First-principles data

monoclinic Ga₂O₃, interstitial nitrogen (Nᵢ), charge state q = 0, spin S = 1/2 by PBEsol (partly with r2SCAN force constants) + T-matrix (remark: not checked against measurements; leaves out scattering by the defect's spin or reorientation) => ν_res, lowest resonant scattering frequency of phonons, sharp or broad, from phase shifts 3.8 THz
zircon (ZrSiO₄), fluorine–phosphorus defect pair (F_O–P_Si), Cs-symmetric defect, net charge 0 by RPBE at r2SCAN's lattice => average distance between the defect P atom and 3 neighboring O atoms 1.596 angstrom, minimum F-Zr bond distance at the defect site 2.080 angstrom
reaction of HBr with GeH₂(OH)–SeGeH₃ (model compound for GeSe) that cleaves the Ge–Se linkage in aqueous solution, 1 M pre-complexed etchant, +3 explicit H2O, direct reaction, no adduct formed by r2SCAN-D4/SMD//B3LYP-D4 (remark: this method missed its lab check; the vibrations don't confirm a saddle) => Gibbs free energy of the transition state (Ge–Br formation, Ge–Se cleavage) relative to the separated reactants at 25 °C 66.8 kJ/mol
amorphous In-Ga-Zn oxide (In:Ga:Zn = 5:1:3), O atom (bonded to 1 In and 3 Zn; 3.92 Å from the defect) at interstitial H (charge -1; as a hydroxyl; nearest metals Zn at 2.6 Å, In at 2.6 Å, Ga at 2.6 Å, Zn at 2.6 Å and Ga at 2.7 Å) by r2SCAN (remark: such values missed their lab check; a learned potential made the glass; it may ionize in a larger cell; metals trap two of the electrons, and in HSE06 such forms are almost never as stable as charge +1; includes a lasting rearrangement of the glass) => nuclear quadrupole coupling constant C_Q of ¹⁷O 3.10 MHz, electric-field-gradient (EFG) asymmetry η 0.34
β-ZrF₄(100) bearing one additional ZrF₄ unit, reaction Zr* + 4 F* + Htfac(g) → ZrF3(tfac)(g) + HF(g) (tfac = trifluoroacetylacetonate) at the added Zr atom (originally bonded to 6 F), periodic surface cell, 1.54 nm² in area by HSE06-D3(BJ)//r2SCAN+rVV10 (remark: r2SCAN+rVV10 missed its lab check on which materials etch) => net reaction energy per atom removed 1.51 eV
α-cristobalite SiO2(101) with 4.9 single silanols per nm², O atom (in C3H9O5Si; bonded to 2 O) of the adsorbed product of the step O-SiMe(OMe)2* + O3 → O-Si(OMe)2(OOOMe)* (earlier: SiMe(OMe)3 binds at O-H and loses OMe as MeOH), coverage 0.61 per nm² by r2SCAN on r2SCAN+rVV10 geometries (remark: the product may have lower forms; less sure, as electrons probably drifted into a level that the hole pulls down) => Bader atomic charge q(O) in the core-hole final state, hole charge counted 0.01 e, Bader electrons gained by the adsorbate upon core-hole creation (overestimates the charge transfer) 0.09
a-Ga-Zn-O (cation ratio Ga:Zn = 1:2), Zn atom (bonded to 5 O at 1.95 to 2.37 Å), quenched, defect-free, sample ID 5 by LAK on r2SCAN geometries (remark: such values missed their lab check; a learned potential made the glass) => electric quadrupole interaction constant C_Q(⁶⁷Zn) 34.9 MHz
SiH₃Cl* → SiH₃* + Cl* on Si-terminated tetragonal MoSi₂(112) with 8.1 Cl/nm² preadsorbed, slab area 1.24 × 10⁻¹⁴ cm² per cell by rev-vdW-DF2 (remark: this method missed its lab check on clean surfaces' barriers; the surface itself rearranges; the layer has a lower arrangement that the search missed; may include a further rebuilding of the surface) => activation energy from the adsorbed reactant 2.41 eV
amorphous mixed oxide of indium, gallium and zinc in the atomic proportions 2:1:1, metal with a share of the trapped electrons at an O vacancy (charge 0) by HSE06 on r2SCAN geometries (remark: such values missed their lab check; a learned potential made the glass; some sites may ionize in a larger cell) => absolute ⁷¹Ga C_Q (highest of 21 sites where that metal is Ga) 32.9 MHz, std. dev. (1σ) of abs(C_Q) for ⁷¹Ga over 21 sites where the atom is Ga 5.4 MHz, average absolute C_Q of ⁷¹Ga, 18 sites with 3 O neighbours 20.7 MHz, average absolute C_Q of ⁷¹Ga, 3 sites with 4 O neighbours 17.2 MHz
monoclinic ZrO₂ (space group P2₁/c), magnesium–niobium defect pair (Mg_Zr–Nb_Zr), charge -1, atom: Mg with 7 O at 2.08 to 2.48 Å, part of the defect by PBEsol ΔSCF on r2SCAN geometries (remark: such values missed their lab check, which had only other elements; the frozen core may make Mg's shifts 10 to 20% too large) => Mg 2p XPS chemical shift vs. Mg on the Zr site (q = -2) 0.28 eV
Ge(100)-2×1 surface saturated with H–Ge–Ge–OH dimers, all oriented the same way within a row, surface O atom (bonded to Ge, and to Hf of the adsorbate; 0.1 Å above the adsorbate-free surface's top heavy atom) beside reacted HfCp(NMe2)3 (turned into C11H24HfN3 (with H from the slab, on O)), adsorbate coverage of 0.78 per nm² by HSE06 ΔSCF on r2SCAN+rVV10 geometries (remark: its lab check passed, but had no case like this; other products may be lower) => O 1s binding energy (referenced to the vacuum level of the adsorbate-free surface, calibrated to one measured line) 534.44 eV
the aqueous cleavage of the Si-O bond of Si(OH)F2-OSiH3 (a cluster model of SiO2) by F⁻, 4 further explicit waters, etchant at 1 mol/L, associative path by ωB97M-V/SMD//B3LYP-D4 (remark: this method missed its lab check; in ωB97M-V/SMD it lies below a neighboring minimum, so is no barrier from that side; the vibrations don't confirm a saddle) => ΔG_TS1 relative to the sum of the isolated reactants (Si–F bond making, T = 25 °C) 8.5 kJ/mol
the reaction Rh(CH2CHCHCH2)(Cp)* → Rh(cyclo[CCHCHCHCH])(CH2CHCHCH2)* + H* on Rh(111) precovered with 10.2 O per nm², 1.57 nm² cell by harmonic transition-state theory on r2SCAN+rVV10//rev-vdW-DF2 (remark: the same calculation in rev-vdW-DF2 missed its lab check on clean surfaces' barriers; an adsorbate's ring lies on the surface, and has nearly left its metal; only an estimate, as no saddle converged; the slab's lower magnetic state isn't used; may be too fast, as any rise to the separated fragments isn't counted) => base-10 logarithm of the forward reaction rate constant in s⁻¹ at 200 °C 5.5, base-10 logarithm of the forward reaction rate constant in s⁻¹ at 300 °C 6.9, base-10 logarithm of the forward reaction rate constant in s⁻¹ at 400 °C 7.9
oxidative addition [Ir(Me-amd)(CO)] + SiH₂Cl₂ → [IrH(Me-amd)(SiHCl₂)(CO)] in the gas phase, Me-amd: N,N'-dimethylacetamidinate by r2SCAN-D4//ωB97X-D3(BJ) (remark: the same calculation in ωB97M-V missed its lab check on transition metals' reaction enthalpies) => ΔH_r(T = 298 K) -277.6 kJ/mol
HfSiO4 (space group I41/amd), Y on Hf's site, net spin 1 μB at charge 0 and 0 μB at charge -1 by HISS (remark: this method missed its lab check) => charge-state transition level (0/1-) referenced to the VBM 0.75 eV, charge-state transition level (0/1-) under the CBM 7.46 eV
gas-phase abstraction Ru(PhEt)(chd) + F → Ru(cyclo[C(CH2CH2)CHCHCHCHCH])(chd) + HF, PhEt: ethylbenzene, chd: 1,3-cyclohexadiene by ωB97M-V//ωB97X-D3(BJ) (remark: this method missed its lab check on activation energies) => doublet TS enthalpy relative to isolated reactants (T = 298 K) -99.8 kJ/mol